Calculated properties

Within r2SCAN+rVV10, an interstitial O atom close to the interface of amorphous SiO2 with single-layer MoS2 (0.1 Å into the monolayer MoS2 from interface 1, bonded to 1 S at charge 0, bonded to 1 S at charge -2) (remark: one site in one model; one charge is only metastable; a charge may be bound only by the small cell; the same calculation in HSE06 missed its lab check) is found to have a transition level above valence band of monolayer MoS2 (0/-1) of 2.02 eV.

an S-vacancy–2F complex near the interface of an amorphous Al2O3 overlayer on monolayer MoS2 (1.5 Å into the monolayer MoS2 from interface 1) was studied in TASK (remark: one site in one model; includes a wider rearrangement of the stack; its depth differs with its charge; the same calculation in HSE06 missed its lab check), where its transition level above valence band of monolayer MoS2 (0/-1) equals 1.41 eV.